Computed values

| Crystal | Space group | Case | Functional | Remark | Formation energy [eV/atom] | expt. |
|---|---|---|---|---|---|---|
| Sc₅Pt₄Ga | P4/mmm | - | PBEsol | - | -1.09 | - |
| Co7Au2 | P-31m | - | rMS-RPBEl | doubtful: it includes the strain energy of another functional's geometry | 0.14 | - |
| KLaSn₂O₆ | P4/mmm | - | r2SCAN | - | -2.41 | - |
| LiAuBr2 | R-3m | - | RPA@r2SCAN | - | -0.98 | - |
| Sn3Zn2Te5 | R-3m | - | r2SCAN | - | -0.23 | - |
| YTaN2O | P4mm | - | WC | doubtful: it relaxed to a cell whose proportions differ from the given one's by over 8% | -2.14 | - |
| TiPtAu₇ | Imm2 | - | SG4 | doubtful: it relaxed to a cell whose proportions differ from the given one's by over 8% | -0.14 | - |
| Ca₃Al₃Sn₂NbO₁₄ | P321 | - | HSE06 | - | -2.67 | - |
| In₂SnGeGa₂Se₆ | Amm2 | - | PBEsol | - | -0.36 | - |
| Nb6PdGa | P-3 | - | r2SCAN | - | -0.23 | - |
| NbMo₃Se₅Te₃ | P3m1 | - | SCAN | doubtful: it includes the strain energy of another functional's geometry | -0.55 | - |
| Hg₂SeTe | C2 | - | PBEsol | - | -0.17 | - |
| Ta₅VPd₂ | P4̄m2 | - | r2SCAN | - | -0.15 | - |
| Hf2MnCdC | P4/mmm | - | GAM | doubtful: a missing or small moment may come from starting with too little spin, or none | 0.11 | - |
| TiRh4Zn2Ge | P4/mmm | - | r2SCAN | - | -0.72 | - |
| W₃VS₆Te₂ | Imm2 | - | HSE06+D3(BJ) | - | -0.79 | - |
| Pd₄Cu₃Ge | I4/mmm | - | r2SCAN-L | doubtful: it includes the strain energy of another functional's geometry | -0.24 | - |
| calcio-olivine (Ca₂SiO₄) | - | - | r2SCAN+rVV10 | doubtful: it includes the strain energy of another functional's geometry | -3.40 | formation enthalpy -2315.2 kJ/mol (γ (olivine), 298 K) |
| Ti₃V₃Ir₂ | R32 | - | OFR2 | doubtful: it includes the strain energy of another functional's geometry | -0.55 | - |
| KLaTi₂O₆ | Amm2 | Amm2 symmetry before relaxation | MACE-MPA-0 (machine-learned potential) | - | -3.20 | - |
| CoAu5In2Bi2 | P3m1 | - | TPSS | doubtful: it includes the strain energy of another functional's geometry | 0.08 | - |
| Hf₄WSe₅Te₅ | P3m1 | - | r2SCAN+rVV10 | - | -0.99 | - |
| Ti₇AlN₂ | Fm3̄m | - | BEEF-vdW | - | -0.81 | - |
| Cu₄PbSiS₄Se₂ | Cm | - | PBEsol | - | -0.31 | - |
| TiPd | P4/nmm | - | MS2 | doubtful: it includes the strain energy of another functional's geometry | -0.51 | - |
| Y₂CoCu | P4/mmm | - | r2SCAN | not the ground state | -0.19 | - |
| PtGe2SeTe2 | Imm2 | - | r2SCAN | - | -0.01 | - |
| Sn₅SSe₅Te₄ | P3m1 | - | HSE06+D3(BJ) | doubtful: it includes the strain energy of another functional's geometry | -0.29 | - |
| BeCu2HfTe4 | I-4 | - | PBEsol | - | -0.22 | - |
| Mn₂IrCo₂PdAl₂ | Imma | - | r2SCAN | doubtful: it includes the strain energy of another functional's geometry | -0.55 | - |
| Ta₃Ni₄ | I4/mmm | - | AM05 | doubtful: it includes the strain energy of another functional's geometry | -0.28 | - |
| Nb₂Ru₃Sn₂ | R3m | - | PBEsol | - | -0.32 | - |